First-principles data

At the r²SCAN level, defect complex of an oxygen vacancy and an added fluorine atom near the a-SiO$_2$/a-InGaZnO$_4$ heterointerface (model 2) (0.4 Å into the amorphous SiO2 from interface 1) (remark: one site in one model; includes a wider rearrangement of the stack; not checked against measurements) shows a fluorine binding energy (positive when bound, relative to the free atom) for a charge-conserving reaction at q = +1 of 6.90 eV, a fluorine binding energy (positive when bound, relative to the free atom) for a charge-conserving reaction at q = 0 of 3.80 eV, an E$_{bind}$ of F (isolated-atom reference, positive = stable against loss of the atom), E$_F$ at the amorphous InGaZnO$_4$ VBM of 6.05 eV, an energy released on binding a free F atom, with the Fermi level at mid-gap of amorphous InGaZnO$_4$ of 6.78 eV and an energy gain on capture of a free F atom (positive if bound), Fermi level at the a-InGaZnO$_4$ conduction band minimum of 6.02 eV.
At the HISS level, O vacancy with added F near the amorphous Al$_2$O$_3$/amorphous InGaZnO$_4$ interface (6.6 Å into the amorphous InGaZnO4 from interface 2) (remark: one site in one model; includes a wider rearrangement of the stack; not checked against measurements) shows a fluorine binding energy (positive when bound, relative to the free atom) for a charge-conserving reaction at q = +1 of 5.16 eV and an energy gain on capture of a free F atom (positive if bound), Fermi level at the a-InGaZnO$_4$ conduction band minimum of 4.45 eV.
According to HISS, a Ga dangling bond (backed by three N) with added F near the interface of SiO2 on the polar faces of GaN (0.7 Å into the GaN from interface 1, the Ga face, (0001), of GaN against SiO2) (remark: one site in one model; the site was built around H, so may be tight; a lower structure may be missing; not checked against measurements) has a fluorine binding energy (positive when bound, relative to the free atom) for a charge-conserving reaction at q = 0 of 5.39 eV, a binding energy with respect to free atomic fluorine (positive if favorable) for a Fermi level at the GaN valence band edge of 1.91 eV, a F binding energy relative to the gas-phase atom (positive when bound, E$_F$ midway between the VBM and CBM of GaN) of 3.94 eV and a binding energy relative to an isolated F atom with the Fermi level at the conduction band minimum of GaN (positive = bound) of 5.39 eV.
At the r²SCAN level, O vacancy with added F near the amorphous Al$_2$O$_3$/amorphous InGaZn$_4$O$_7$ interface (6.4 Å into the amorphous InGaZn4O7 from interface 1) (remark: one site in one model; a lower structure may be missing; not checked against measurements) shows an E$_{bind}$ of F (isolated-atom reference, positive = stable against loss of the atom), E$_F$ at the amorphous InGaZn$_4$O$_7$ VBM of 4.26 eV and an energy released on binding a free F atom, with the Fermi level at mid-gap of amorphous InGaZn$_4$O$_7$ of 4.92 eV.
At the HISS level, a Si dangling bond (backed by two Si and one O) with added F near the interface of La-doped HfO2/SiO2 on Si(001) (0.5 Å into the Si from interface 1, the upper (001) face of Si against SiO2) (remark: one site in one model; the site was built around H, so may be tight; a lower structure may be missing; not checked against measurements) shows a fluorine binding energy (positive when bound, relative to the free atom) for a charge-conserving reaction at q = 0 of 6.29 eV, a BE relative to gas-phase atomic F (E$_F$ − E$_V$ = 0 in Si, positive = favorable binding) of 5.96 eV, an energy required to remove F as a free atom with E$_F$ at the center of the Si bandgap of 6.29 eV and an E$_b$ vs. free F atom (E$_F$ = E$_C$ of Si, positive if bound) of 6.29 eV.
According to HSE, a Si dangling bond (backed by three Si, a centre of the Pb family) with added F near the interface of SiO$_2$ layer on Si(001) (model no. 3) (0.9 Å into the Si from interface 1) (remark: one site in one model; the site was built around H, so may be tight; a lower structure may be missing; not checked against measurements) has a fluorine binding energy (positive when bound, relative to the free atom) for a charge-conserving reaction at q = 0 of 5.61 eV, a BE relative to gas-phase atomic F (E$_F$ − E$_V$ = 0 in Si, positive = favorable binding) of 5.61 eV, an energy required to remove F as a free atom with E$_F$ at the center of the Si bandgap of 5.61 eV and an E$_b$ vs. free F atom (E$_F$ = E$_C$ of Si, positive if bound) of 5.33 eV.
According to HSE, a Si dangling bond (backed by two N and one O) with added F near the interface of Si4O5N2 on Si(001) (1.9 Å into the amorphous Si4O5N2 from interface 1) (remark: one site in one model; the site was built around H, so may be tight; a lower structure may be missing; not checked against measurements) has a fluorine binding energy (positive when bound, relative to the free atom) for a charge-conserving reaction at q = 0 of 6.68 eV, a BE relative to gas-phase atomic F (E$_F$ − E$_V$ = 0 in Si, positive = favorable binding) of 5.55 eV, an energy required to remove F as a free atom with E$_F$ at the center of the Si bandgap of 6.11 eV and an E$_b$ vs. free F atom (E$_F$ = E$_C$ of Si, positive if bound) of 6.68 eV.
At the HSE level, an O vacancy with added F near the interface of amorphous Al2O3 on β-Ga2O3(-201) (1.1 Å into the β-Ga2O3 from interface 1) (remark: one site in one model; not checked against measurements) shows a fluorine binding energy (positive when bound, relative to the free atom) for a charge-conserving reaction at q = +1 of 6.09 eV, a binding energy (positive if bound) relative to a free F atom (Fermi level at the VBM of β-Ga2O3) of 3.32 eV, a binding energy (positive if bound) relative to a free F atom (Fermi level at mid-gap of β-Ga2O3) of 5.42 eV and a binding energy (positive if bound) relative to a free F atom (Fermi level at the CBM of β-Ga2O3) of 3.88 eV.
At the HISS level, O vacancy with added F near the amorphous HfO$_2$/amorphous InGa$_3$Zn$_2$O$_8$ interface (6.3 Å into the amorphous InGa3Zn2O8 from interface 1) (remark: one site in one model; includes a wider rearrangement of the stack; not checked against measurements) shows a fluorine binding energy (positive when bound, relative to the free atom) for a charge-conserving reaction at q = +1 of 6.87 eV and an energy gain on capture of a free F atom (positive if bound), Fermi level at the a-InGa$_3$Zn$_2$O$_8$ conduction band minimum of 4.76 eV.
At the HSE level, an O vacancy with added F near the interface of amorphous HfO2 on amorphous In3GaZn2O8 (5.1 Å into the amorphous HfO2 from interface 1) (remark: one site in one model; the defect moves or rebonds away from this site; a lower structure may be missing; not checked against measurements) shows an E$_{bind}$ of F (isolated-atom reference, positive = stable against loss of the atom), E$_F$ at the amorphous In$_3$GaZn$_2$O$_8$ VBM of 3.13 eV, an energy released on binding a free F atom, with the Fermi level at mid-gap of amorphous In$_3$GaZn$_2$O$_8$ of 4.27 eV and an energy gain on capture of a free F atom (positive if bound), Fermi level at the a-In$_3$GaZn$_2$O$_8$ conduction band minimum of 5.40 eV.
At the HISS level, O vacancy with added F near the amorphous Al$_2$O$_3$/amorphous In$_3$GaZn$_2$O$_8$ interface (0.4 Å into the amorphous Al2O3 from interface 1) (remark: one site in one model; not checked against measurements) shows a fluorine binding energy (positive when bound, relative to the free atom) for a charge-conserving reaction at q = +1 of 7.57 eV.
According to r²SCAN, a Si dangling bond (backed by two Si and one Ge) with added F near the interface of SiO2 on Si0.75Ge0.25(110) strained to Si (0.9 Å into the Si0.75Ge0.25 from interface 2) (remark: one site in one model; the site was built around H, so may be tight; a lower structure may be missing; not checked against measurements) has a fluorine binding energy (positive when bound, relative to the free atom) for a charge-conserving reaction at q = 0 of 5.50 eV, a binding energy with respect to free atomic fluorine (positive if favorable) for a Fermi level at the Si$_{0.75}$Ge$_{0.25}$ valence band edge of 5.50 eV, a F binding energy relative to the gas-phase atom (positive when bound, E$_F$ midway between the VBM and CBM of Si$_{0.75}$Ge$_{0.25}$) of 5.50 eV and a binding energy relative to an isolated F atom with the Fermi level at the conduction band minimum of Si$_{0.75}$Ge$_{0.25}$ (positive = bound) of 5.50 eV.